KI (Fm-3m) by r²SCAN and r²SCAN+rVV10 → highest LO frequency of the IR-active modes 143 cm^-1 [measured: zone-centre LO phonon = 139 cm⁻¹ (cubic)]
CTAS (CTAS) by r2SCAN meta-GGA → electron Fröhlich coupling constant 8.22, average ħω_LO 58 meV
3R-silver aluminate, hole carriers by PBEsol on HSE06 bands (remark: The mobility isn't shown to be converged with the carriers' mesh of wavevectors; The power factor isn't converged with the carriers' mesh of wavevectors) → m*_cond ∥ a at T = 300 K 1.2 m_0, m*_cond (∥ c, 300 K) 1.4 m_0
Sr2NbN3 (C2/c, no. 15), T = 300 K by r2SCAN meta-GGA → cubic anharmonic force as a percentage of the harmonic force at classical thermal displacements 14, percent of heat-carrying phonon scattering due to four-phonon processes 8, coherence contribution to lattice thermal conductivity in percent 18
CaAgF4 (I4/mcm, no. 140), T = 300 K by r2SCAN meta-GGA → lattice contribution to the thermal conductivity along a within one grain of size 100 nm 2.8 W/(m K), lattice thermal conductivity κL of an individual 100 nm crystallite along the b axis 2.8 W/(m K), grain-interior phonon thermal conductivity parallel to c at 100 nm grain size 3.3 W/(m K)
BiO(IO3) (bismuth oxyiodate) (Pca2_1, no. 29) by r²SCAN+rVV10 (remark: without LO-TO splitting) → maximum zone-center phonon frequency (no LO-TO splitting) 779 cm^-1
Sr3HfTi2O9 (P-3m1) by r2SCAN meta-GGA (remark: without LO-TO splitting) → maximum zone-center phonon frequency (no LO-TO splitting) 861 cm^-1
CsUO2(NO3)3 (cesium uranyl nitrate) (R-3c, no. 167) by r2SCAN meta-GGA → static dielectric constant ε0 4.4